Simulation summary

compound; system; method; remark; result
CsCl-type NiAl(110) / 3.4 C atoms nm⁻² / CsCl-type NiAl(110); lower layer first, close-packed rows parallel; r2SCAN + Landauer transport; "this method missed its lab check on sharp joins of pure metals; an idealized interface"; "resistance-area product 0.331 fΩ m²; average electron reflection coefficient 25.3 %; area-normalized Landauer conductance 0.7664 ×10¹⁵ S/m²"
boundary in a bicrystal of WC-type MoP twinned on (0001); -; LAK + Landauer transport; the same calculation in r2SCAN missed its lab check on pure metals' clean boundaries; "resistance-area product 0.196 fΩ m²; average electron reflection coefficient 12.5 %; area-normalized Landauer conductance 0.6364 ×10¹⁵ S/m²"
MnP-type NiSi(010) / 7 C atoms nm⁻² / MnP-type NiSi(010); lower layer first, close-packed rows parallel; PBEsol + Landauer transport; "the same calculation in r2SCAN missed its lab check on sharp joins of pure metals; an idealized interface; a lower structure may exist"; "resistance-area product 2.81 fΩ m²; average electron reflection coefficient 61.5 %; area-normalized Landauer conductance 0.2190 ×10¹⁵ S/m²"
WSi2(110)/F/WSi2(110) contact (C11b leads, 7.1 F atoms/nm²); lower layer first, close-packed rows parallel; PBEsol + Landauer transport; "the same calculation in r2SCAN missed its lab check on sharp joins of pure metals; an idealized interface; sensitive to the cell, as the crystal has few channels; a lower structure may exist"; "resistance-area product 12.3 fΩ m²; average electron reflection coefficient 62.8 %; area-normalized Landauer conductance 0.05112 ×10¹⁵ S/m²"
asymmetric 48.2° grain boundary (5 -7 1)/(-1 -1 1) (Σ15) in CsCl-type IrAl; -; PBEsol + Landauer transport; "the same calculation in r2SCAN missed its lab check on pure metals' clean boundaries; may not be converged"; "resistance-area product 7.36 fΩ m²; mean probability of electron backscattering into the (5 -7 1) grain for incidence from that grain 71.0 %; mean probability of electron backscattering into the (-1 -1 1) grain for incidence from that grain 69.7 %; area-normalized Landauer conductance 0.09560 ×10¹⁵ S/m²"
the fcc Al(111) / 8 O atoms per nm² / fcc Al(111) junction; listed from the bottom up, close-packed rows parallel, the two leads aligned; LAK + Landauer transport; "the same calculation in r2SCAN missed its lab check on sharp joins of pure metals; an idealized interface"; "resistance-area product 0.883 fΩ m²; average electron reflection coefficient 54.8 %; area-normalized Landauer conductance 0.6206 ×10¹⁵ S/m²"
the fcc Rh(111) / 7 atomic planes of N-terminated rock-salt TiN(111) / fcc Rh(111) junction; listed from the bottom up, matched at 9:7:9 surface cells, strained by up to 1.2%, each crystal's close-packed rows turned from the last one's by 19° then 19°, the two leads twinned; PBEsol + Landauer transport; "the same calculation in r2SCAN missed its lab check on sharp joins of pure metals; an idealized interface"; "resistance-area product 2.02 fΩ m²; average electron reflection coefficient 81.5 %; area-normalized Landauer conductance 0.4031 ×10¹⁵ S/m²"
interlayer of oxygen (3.3 atoms/nm²) sandwiched between two (0001) surfaces of C40-type NbSi2; lower layer first, close-packed rows parallel; LAK + Landauer transport; "the same calculation in r2SCAN missed its lab check on sharp joins of pure metals; an idealized interface; a lower structure may exist"; "resistance-area product 2.12 fΩ m²; average electron reflection coefficient 41.8 %; area-normalized Landauer conductance 0.1975 ×10¹⁵ S/m²"
asymmetric 40.5° grain boundary (5 -14 3)/(-5 -13 6) (Σ23) in CsCl-type ScAl; -; PBEsol + Landauer transport; "the same calculation in r2SCAN missed its lab check on pure metals' clean boundaries; may depend on the cell's size; may not be converged"; "resistance-area product 4.36 fΩ m²; average electron reflection coefficient 62.3 %; area-normalized Landauer conductance 0.1431 ×10¹⁵ S/m²"
Σ11 (995)/(-3 -3 13)[1-10] asymmetric tilt grain boundary in fcc Cu; -; r2SCAN + Landauer transport; "this method missed its lab check; may depend on the cell's size; the boundary changed form in its last relaxation"; "resistance-area product 0.156 fΩ m²; average electron reflection coefficient 15.0 %; area-normalized Landauer conductance 0.9631 ×10¹⁵ S/m²"
the Al-terminated θ-CuAl2(110) / 8.2 Si atoms per nm² / Al2-terminated θ-CuAl2(110) junction; listed from the bottom up, close-packed rows parallel; LAK + Landauer transport; "the same calculation in r2SCAN missed its lab check on sharp joins of pure metals; an idealized interface"; "resistance-area product 0.808 fΩ m²; average electron reflection coefficient 41.6 %; area-normalized Landauer conductance 0.5146 ×10¹⁵ S/m²"
Σ83 (992)[1-10] symmetric tilt grain boundary in bcc Mo; -; r2SCAN + Landauer transport; "this method missed its lab check; may not be converged"; "resistance-area product 0.771 fΩ m²; average electron reflection coefficient 47.5 %; area-normalized Landauer conductance 0.6163 ×10¹⁵ S/m²"
junction of two fcc Ir(111) electrodes with 27.8 O atoms per nm² between them; listed from the bottom up, close-packed rows parallel, the two leads twinned; PBEsol + spin-orbit coupling + Landauer transport; "the same calculation in r2SCAN missed its lab check on sharp joins of pure metals; an idealized interface"; "resistance-area product 1.06 fΩ m²; average electron reflection coefficient 65.7 %; area-normalized Landauer conductance 0.6208 ×10¹⁵ S/m²"
59° asymmetrical (-9 3 4)//(7 -1 -16) boundary in C11b-structured MoSi2; -; LAK + Landauer transport; "the same calculation in r2SCAN missed its lab check on pure metals' clean boundaries; sensitive to the cell, as the crystal has few channels; a form of nearly equal energy has another resistance"; "resistance-area product 25.6 fΩ m²; mean probability of electron backscattering into the (-9 3 4) grain for incidence from that grain 72.6 %; mean probability of electron backscattering into the (7 -1 -16) grain for incidence from that grain 76.0 %; area-normalized Landauer conductance 0.02901 ×10¹⁵ S/m²"
Σ3 (11-1)/(-1-15)[1-10] asymmetric tilt grain boundary in fluorite NiSi2; -; LAK + Landauer transport; the same calculation in r2SCAN missed its lab check on pure metals' clean boundaries; "resistance-area product 3.58 fΩ m²; mean probability of electron backscattering into the (11-1) grain for incidence from that grain 66.8 %; mean probability of electron backscattering into the (-1-15) grain for incidence from that grain 63.9 %; area-normalized Landauer conductance 0.1826 ×10¹⁵ S/m²"
Σ3 CSL asymmetric tilt boundary in bcc W (GB planes (55-4) and (-1-18), rotation axis [1-10]); -; PBEsol + Landauer transport; the same calculation in r2SCAN missed its lab check; "resistance-area product 1.19 fΩ m²; mean probability of electron backscattering into the (55-4) grain for incidence from that grain 52.1 %; mean probability of electron backscattering into the (-1-18) grain for incidence from that grain 53.7 %; area-normalized Landauer conductance 0.4446 ×10¹⁵ S/m²"